MS2-lithium monoboride, (0001) surface by r2SCAN meta-GGA => surface energy 0.2 J/m²